Calculated properties

When Cu(cyclo[CH2CH2CHCHCH2CHCHCH]) adsorbed on Al/Cu-terminated η2-CuAl(001) (axes b < c < a) is calculated with rev-vdW-DF2, the shortest bond from adsorbate Cu to surface Al is 2.41 Å, the shortest bond from adsorbate Cu to surface Cu is 2.44 Å, the shortest bond from adsorbate C to surface Al is 2.13 Å, the Cu-C bond length within the adsorbate is 2.13 Å and the longest C-C bond length within the adsorbate is 1.54 Å.